* Nb2CS2 in P3m1: r2SCAN+rVV10 computed band gap 0.00 eV; vs measured: Nb2CS2 (MXene): band gap = 0 eV (a metal, no gap)
* ilmenite-type MgSnO3 in R-3: HSE06 hybrid DFT computed band gap 4.56 eV; vs measured: MgSnO3 (phase not stated): optical gap = 3.38 eV (film, direct allowed, spray-deposited from 1:1 Mg:Sn solution, annealed at 500 C, Tauc plot)
* Tl<sub>2</sub>CO<sub>3</sub> in C2/m: HSE06 hybrid DFT computed band gap 3.60 eV
* Cu<sub>2</sub>LiI<sub>3</sub> in Imm2: HSE06 hybrid DFT computed band gap 3.31 eV
* MoNa<sub>2</sub>O<sub>4</sub> in C2/m: r2SCAN meta-GGA computed band gap 4.37 eV; vs measured: MoNa2O4 (Fd-3m): optical gap = 4.57 eV (absorption edge from [F(R)hv]^2 plot, UV-Vis diffuse reflectance)
* UO2(SO4) in P-1: HSE06 hybrid DFT computed band gap 4.36 eV
* PbKOF in P4/nmm: HSE06+D3 computed band gap 3.91 eV
* Tl<sub>8</sub>Si<sub>3</sub>Te<sub>3</sub>Se<sub>7</sub> in P-1: r2SCAN+rVV10 computed band gap 1.57 eV